Simulation summary

Crystal & System & Method & Remark & Log10 of the reaction probability per collision (400 °C) \\
\hline
bare TiN(100) slab & reaction [C4H10Si]H* + MoCl5 → [C4H10Si]MoCl4* + HCl at a full inhibitor layer of butylsilane (bound by SiH3(nBu) → SiC4H11* + ½ H2; 5.6 per nm²), less one molecule per cell,, 1.78 nm² cell, gas at 10 Pa & transition-state theory on optB88-vdW//r2SCAN+rVV10 & not checked against measurements; a lower path may exist; from a constrained structure, not a true saddle; other bonds change too; the true top may be higher; with estimated vibrations & -22.9 \\